Computed values

We ran hybrid DFT (HSE06) on a (001) slab of ScVO3 (space group Pnma, orthorhombic) (10.0 Å film) and found that its electron affinity (EA) is 2.64 eV.
We ran hybrid DFT (HSE06) on a (110) slab of potassium hexabromoosmate (space group C2/m, monoclinic) (5.9 Å film) and found that its electron affinity (EA) is 4.76 eV.
We ran DFT (LDA) on a (010) slab of In2AlAs3 (space group Imm2, orthorhombic) (6.3 Å film) and found that its electron affinity (EA) is 4.75 eV.
We ran DFT (PBEsol) on the (100) surface of Cu2SiSe3 (space group Cmc21) (5.7 Å film) and found that its electron affinity (EA) is 4.00 eV.
We ran DFT (PBEsol) on a (11-20) slab of NaBeSb (space group P63/mmc, hexagonal) (6.2 Å film) and found that its electron affinity (EA) is 3.59 eV.
When a (11-20) slab of Cd2HgSe2Te (space group P3m1, trigonal) (8.8 Å film) is calculated with vdW-DF3-opt1, the electron affinity (EA) is 4.54 eV.
We ran AM05 on a (11-20) slab of Hg3ZnSe2Te2 (space group R3m, rhombohedral) (11.0 Å film) and found that its electron affinity (EA) is 4.28 eV.
We ran HSEsol on a sheet of Ge4SSe3 and found that its electron affinity (EA) is 3.27 eV.
When a (010) thin film of Cd2HgTe3 (about 14 Å thick ({110} on the underlying cubic axes), with Se for the outermost Te) is calculated with TASK, the electron affinity (EA) is 3.88 eV.
When a (0001) slab of In2Te (space group P-3m1, trigonal) (5.5 Å film) is calculated with r2SCAN+SOC, the electron affinity (EA) is 3.47 eV.
When the (100) surface of Sn3O4 (space group Pbam) (10.9 Å film) is calculated with DFT (r2SCAN), the electron affinity (EA) is 4.22 eV.
We ran DFT (PBEsol) on the (110) surface of Cs2InCrI6 (space group Fm-3m) (8.3 Å film) (remark: not the ground state) and found that its electron affinity (EA) is 4.50 eV.
When a (11-20) slab of In3AlN3P (space group P3m1, trigonal) (3.5 Å film) is calculated with DFT (r2SCAN), the electron affinity (EA) is 3.59 eV.
We ran DFT (PBEsol) on a (001) thin film of NdTeCl (about 8 Å thick) and found that its electron affinity (EA) is 5.43 eV.
We ran hybrid DFT (HSE06) on a (100) slab of Cd3Hg2S4Se (space group I-4m2, tetragonal) (4.2 Å film) and found that its electron affinity (EA) is 3.73 eV.
When a (10-10) slab of Al3PAs2 (space group P63mc, hexagonal) (3.4 Å film) is calculated with vdW-DF-cx, the electron affinity (EA) is 3.18 eV.
When a (010) slab of ordered InP0.5As0.5 (space group Pmc21, orthorhombic) (14.6 Å film) is calculated with hybrid DFT (HSE06), the electron affinity (EA) is 3.99 eV.
When a (11-20) slab of MgHg2ZnTe4 (space group R3m, rhombohedral) (11.3 Å film) is calculated with HLE16, the electron affinity (EA) is 5.08 eV.
We ran DFT (r2SCAN) on the (100) surface of PbZrO3 (space group P21/c) (13.9 Å film) and found that its electron affinity (EA) is 2.10 eV.
We ran rev-vdW-DF2 on an atomically thin sheet of NbS2H (space group R3m, rhombohedral) (3 layers) (remark: doubtful) and found that its electron affinity (EA) is 4.57 eV.
We ran MS1 on the (010) surface of BaAgVTe3 (space group P21/m) (8.5 Å film) and found that its electron affinity (EA) is 4.16 eV.
We ran MS1 on a (010) slab of Cd3Hg2S2Te3 (space group Cm, monoclinic) (4.4 Å film) and found that its electron affinity (EA) is 3.65 eV.
We ran HISS+SOC on a (100) slab of CsNaHgTe2 (space group I-4m2, tetragonal) (9.5 Å film) and found that its electron affinity (EA) is 3.09 eV.
When a (110) slab of Tl2S2Te (space group Cmc21, orthorhombic) (11.9 Å film) is calculated with DFT (r2SCAN), the electron affinity (EA) is 3.28 eV.